At the DFT (PBE) level, AlInGa6Sb6As2 (Imm2) (-1.6% uniaxial strain along [010]) shows a strain energy of 1.615 meV per atom and an axial stress under uniaxial loading (tensile positive) of -1.149 GPa.
According to DFT (PBE), Cd5S2Se2Te (I-4m2, No. 119) (remark: doubtful) has a directionally averaged hole effective mass (harmonic mean) of 0.177 mₑ.
According to DFT (LDA), HfN (Fm-3m, No. 225) (at the lattice parameters of NbN) has an average DOS within approximately ±0.2 eV of the Fermi level of 0.272 states/eV per atom and an average Fermi velocity of 11.92 10⁵ m/s.
At the DFT (PBE) level, Ta5TiN3 (Cm) shows an average DOS within approximately ±0.2 eV of the Fermi level of 0.319 states/eV per atom.
According to DFT (PBE), PbBr2 (P4_2/mnm, No. 136) has a static dielectric constant κ of 24. In the lab, PbBr2 (Pnma) shows a static permittivity of 41.79 (radio-frequency, at wavelength 100 (unit not stated)).
At the DFT (r2SCAN) level, Ru2PdNi2Si10 (R3m, No. 160) shows a density of 5.469 g cm⁻³, a ⟨dNN⟩ of 2.368 angstrom, a unit-cell parameter a of 3.888 angstrom, a c lattice constant of 49.19 angstrom and a ⟨dNN⟩ (Pd site, 8-fold coordination) of 2.478 angstrom.
According to DFT (r2SCAN), fcc Pt has an average DOS within approximately ±0.2 eV of the Fermi level of 1.742 states/eV per atom, an average Fermi velocity of 4.294 10⁵ m/s, a Hill shear modulus of 54.00 GPa, an isotropic Young's modulus in the Voigt–Reuss–Hill (VRH) scheme of 151.9 GPa, an elastic stiffness c11 of 331.7 GPa and an elastic stiffness c12 of 242.9 GPa. When it is measured, the shear modulus is 62 GPa, the Young's modulus is 173 GPa (fcc), the C11 is 346.7 GPa (fcc, 298 K) and the C12 is 251 GPa (fcc).
According to DFT (PBE), Al3As2Sb (I-4m2) (+1% biaxial strain in the (001) plane) has an ε⊥ (normal to the (001) plane) of -0.968 %.